Computed values

amorphous Si$_3$N$_4$ slab bearing 4.3 NH$_2$ and 4.3 NH per square nanometer of surface, etch step (*N)SiF3 + HCl(g) → *NH + SiClF3(g) (HCl breaking the last Si-N back bond; once the site has reacted with 2 HF), at the Si that starts bonded to F at 1.58, F at 1.58, F at 1.58 and N at 1.67 Å, whose 1.67 Å bond breaks, 1.16 nm² cell
functional: r2SCAN+rVV10
remark: a proton is already shared or passed in the adsorbed state; one patch of a glass that a learned potential made; one site of one small amorphous model; the surface is metastable, as it has a lower form
zero-point correction to the activation barrier (from the adsorbed state): -0.04 eV
zero-point correction to the adsorption energy before reaction: 0.18 eV

silanol-terminated SiO$_2$(101) in the α-cristobalite structure, α$_{OH}$ = 4.9 OH/nm² (single silanols only), reaction O-H* + O-WF5* → (O)2WF4* + HF (later ligand exchange; following O-H* + WF6 → O-WF5* + HF; the grafted W is bonded to one O of the surface), 1.63 nm² cell
functional: r2SCAN+rVV10
zero-point correction to the activation barrier: -0.01 eV
zero-point correction to the reaction energy (to the separated products): -0.09 eV

clean Ge(001)-2×1, reaction Si4H10(g) → Si2H5* + Si2H5* (dissociative adsorption; the two halves go to facing atoms of two dimer rows) at whichever two nearby dimer atoms give the lowest path (bare Ge and bare Ge), 2.56 nm² cell
functional: r2SCAN+rVV10
zero-point correction to the activation barrier (from the adsorbed state): -0.01 eV
zero-point correction to the transition-state energy (relative to the separated reactants): -0.02 eV
zero-point correction to the adsorption energy before reaction: -0.01 eV
zero-point correction to the reaction energy (from the separated reactants to the product): 0.01 eV

NH$_2$/H-terminated GaN(10$\bar{1}$0) (one NH$_2$ per surface Ga, one H per surface N), reaction N-GaMe2* + N → N-GaMe(CH2)* + NH (hydrogen abstraction by a radical; following N-H* + GaMe3 → N-GaMe2* + CH4; the grafted Ga is bonded to one N and one NH2 of the surface), 0.99 nm² cell
functional: r2SCAN+rVV10
zero-point correction to the activation barrier (from the adsorbed state): -0.18 eV
zero-point correction to the transition-state energy (relative to the separated reactants): -0.17 eV
zero-point correction to the reaction energy (from the separated reactants to the separated products): -0.16 eV